First-principles data

Compound; Space group; Method; Computed electronic band gap [eV]
orthorhombic Ca2HFBrCl; I212121; HSE06+D3(BJ); 5.5